Computed values

When Be2SnSiP4 (space group #82) is calculated with r²SCAN, the E_f is -0.35 eV per atom.
When LaAl5 (space group #191) is calculated with r²SCAN, the E_f is -0.29 eV per atom.
We ran r²SCAN on YCoGa3Ge (space group I4mm) and found that its E_f is -0.48 eV per atom.
We ran r2SCAN+rVV10 on PrP3O9·5H2O (space group #2) and found that its E_f is -1.84 eV per atom.
When MnVO4 (space group #74) is calculated with r²SCAN, the E_f is -2.34 eV per atom.
When Ca2Pt3O8 (space group #166) is calculated with r²SCAN, the E_f is -1.55 eV per atom.
We ran HSE06+D3 on BiSbTe3 (space group #62) and found that its E_f is -0.15 eV per atom.
When Sr3Fe2O5 (space group #71) is calculated with r2SCAN+U, the E_f is -2.46 eV per atom.